Calculated properties

Q: What does r2SCAN+rVV10 give for CaIn4SnSe8 (R3m)?
A: The ε″ (interband, 3 eV) is 5.0 and the ε″ (interband, 5 eV) is 11.

Q: What does r2SCAN give for YbTaRu2 (P4/mmm)?
A: The ε″ (interband, 0.5 eV) is 37, the ε″ (interband, 0.75 eV) is 36, the ε″ (interband, 1 eV) is 29, the ε″ (interband, 1.25 eV) is 27, the ε″ (interband, 1.5 eV) is 24 and the ε″ (interband, 2 eV) is 27.

Task: estimate the r2SCAN result for Rh2IrGa4 (Cmmm).
Answer: ε″ (interband, 3 eV) 10 and ε″ (interband, 5 eV) 7.1

Task: estimate the r2SCAN result for ScVMn4 (R3m).
Answer: ε″ (interband, 3 eV) 14 and ε″ (interband, 5 eV) 7.9

Q: What does r2SCAN give for Hf3Ir2PdAl3 (P-62m)?
A: The ε″ (interband, 3 eV) is 16 and the ε″ (interband, 5 eV) is 12.

Task: estimate the r2SCAN result for Zr2MoAl (P4/mmm).
Answer: ε″ (interband, 3 eV) 26 and ε″ (interband, 5 eV) 8.6

Q: What does r2SCAN give for Ca2Zn2In (C2/m)?
A: The ε″ (interband, 3 eV) is 7.9 and the ε″ (interband, 5 eV) is 4.6.

Task: estimate the r2SCAN result for Ba4Pt (Pm-3m).
Answer: ε″ (interband, 0.5 eV) 38, ε″ (interband, 0.75 eV) 23, ε″ (interband, 1 eV) 18, ε″ (interband, 1.25 eV) 20, ε″ (interband, 1.5 eV) 12 and ε″ (interband, 2 eV) 11